HSE06 predicts that the (001) surface of NiBi2 in Pa-3 (9.7 Å film) has an electronic DOS in a window of about ±0.2 eV centered on the Fermi energy of 0.420 states/eV per atom.
PBEsol+D3 predicts that BaCaZnIn in F-43m (remark: doubtful: it includes the strain energy of another functional's geometry) has a ΔH$_{f}$ of -0.30 eV per atom.
SCAN gives the (11-20) face of CsRhSe$_{2}$ in R3m (thickness t = 3.9 Å) a computed E$_{g}$ of 0.00 eV.
PBEsol+DMFT gives a two-dimensional structure of Mg$_{2}$NiBr$_{6}$ in C2/m (1L nanosheet) a maximum PM-phase persistent d-shell moment of 1.884 Bohr magnetons and a maximum instantaneous local moment of a d shell of 1.916 Bohr magnetons.
rMGGAC predicts that the (100) surface of Sr2Pd2Ga in Immm (8.6 Å film) has an electronic DOS in a window of about ±0.2 eV centered on the Fermi energy of 0.656 states/eV per atom.
r2SCAN+D4 predicts that MgAgCu2 in I-4m2 has a volume per atom of 14.3 A^3/atom.
HSE06 gives the (100) face of BeZnGe$_{2}$As$_{4}$ in I-4 (thickness t = 11.0 Å) a computed E$_{g}$^dir of 1.435 eV.
PET-MAD-S 1.6 (machine-learned potential) predicts that W$_{3}$P$_{2}$N in R32 has a volume per atom of 13.0 A^3/atom.
PBEsol predicts that the (100) surface of AgCu6 in Immm (3.9 Å film) has a WF of 4.46 eV.
r²SCAN predicts that ordered Ba$_{0.5}$Sr$_{3.5}$PbTe$_{5}$ in Amm2 has a harmonic average of the effective mass of holes over crystal directions of 0.258 m_0 and a mixing energy relative to Sr$_{4}$PbTe$_{5}$ and Ba$_{4}$PbTe$_{5}$ in the I4/mmm structure of 6.112 meV/atom.
HSE06 gives a gallium-on-manganese substitution (7-fold site) in manganese selenide in Pmm2 (sublattice concentration 1/12) a computed width of the largest electronic gap close to E$_{F}$ of 0.347 eV, a computed energy gap between occupied and unoccupied states of 0.085 eV, a total spin magnetic moment of the cell of 4 Bohr magnetons and a largest single-site spin moment (m$_{max}$) of 4.524 Bohr magnetons. In the lab, undoped MnSe (NaCl type, Fm-3m) shows a band gap of 2.5 eV.
r2SCAN+SOC gives a neutral Sc vacancy (site 2 of 5) in Sc5Te2 in Cmcm (28-atom cell) an electronic DOS in a window of about ±0.4 eV centered on the Fermi energy of 0.900 states/eV per atom.
PET-OMAD-S (machine-learned potential) gives Ca$_{4}$Ag$_{2}$BiSbS$_{8}$ in C2/m a bulk modulus K of 63 GPa.
PET-OMat-S (machine-learned potential) predicts that ordered Al$_{0.375}$Ga$_{0.625}$P$_{0.25}$Sb$_{0.75}$ in Pm has a G$_{Hill}$ of 30.04 GPa, a VRH-averaged elastic modulus E of 75.33 GPa, a frequency of the highest optical mode at Γ in the computed cell of 337.9 cm⁻¹, a mixing energy relative to Ga$_{4}$PSb$_{3}$ and Al$_{4}$PSb$_{3}$ in the R3m structure of 1.806 meV/atom, an isotropic Poisson ratio (VRH) of 0.254 and an empirical-model Hv of 4.536 GPa.
r²SCAN predicts that BaLaAu$_{4}$ in P6/mmm has an a-axis length of 4.800 Å, a cell parameter along the c axis of 7.977 Å, a density of 11.10 g/cm3, an avg. NN distance r$_{NN}$ of 2.988 Å and a smallest interatomic separation of 2.771 Å.
HSE06 gives a tantalum-on-yttrium substitution (next to 12 Cu, 1 Ga and 3 Y) in Y$_{3}$Cu$_{8}$Ga in Cm (sublattice concentration 1/9) (remark: doubtful: it includes the strain energy of another functional's geometry) a substitutional energy of 2.10 eV.
HISS+SOC gives the (11-20) face of Th$_{2}$N$_{2}$S in P-3m1 (thickness t = 15.9 Å) an ionization energy of 4.31 eV.
r²SCAN gives a neutral rhodium-on-ruthenium antisite (site 11 of 11) in Ru$_{15}$Rh in Amm2 (48-atom simulation cell) an electronic DOS in a window of about ±0.4 eV centered on the Fermi energy of 0.806 states/eV per atom.
r2SCAN+D3(BJ) gives a sheet of Sc2PTe2 in R-3m (3 layers) a WF of 5.69 eV.
PBEsol+D3 gives a tellurium-on-phosphorus substitution (site 3 of 3) in Al$_{3}$NP$_{2}$ in P-4m2 (sublattice concentration 1/16) (remark: doubtful) a total spin magnetic moment of the cell of 0.067 Bohr magnetons and a largest single-site spin moment (m$_{max}$) of 0.003 Bohr magnetons.
PET-OMAD-S (machine-learned potential) predicts that a strontium-on-potassium substitution in K$_{2}$HfTaO$_{6}$ in Fm-3m (sublattice concentration 1/8) has a substitutional energy of -4.84 eV.
r²SCAN gives LiBaGaP2 in C2/m a harmonic average of the effective mass of holes over crystal directions of 0.356 m_0.
HSE06 gives CaGa$_{4}$ in I4/mmm an electronic DOS in a window of about ±0.2 eV centered on the Fermi energy of 0.161 states/eV per atom.
TM predicts that a niobium-on-tungsten substitution (site 1 of 5) in ordered WGe$_{0.2}$Si$_{1.8}$ in I4mm (20% Nb doping) has an electronic DOS in a window of about ±0.4 eV centered on the Fermi energy of 0.189 states/eV per atom.